Formula, System, Method, Remark, Peak cross-section of the O K-edge absorption (1st of 2 peaks) [Mb], Peak cross-section of the O K-edge absorption (2nd of 2 peaks) [Mb]
low-density amorphous structure of InGaZnO4 at 4.75 grams per cubic centimetre, "O atom (neighbours Ga at 1.86 Å (which has 4 O), Ga at 1.88 Å (4 O), In at 2.16 Å (5 O)), undefected host, quenched structure no. 2, broadening width 1 eV, energies corrected to reproduce the experimental peak in ZnO", LAK with a full core hole on r²SCAN geometries, not checked against measurements; a learned potential made the glass, 1.30, 0.75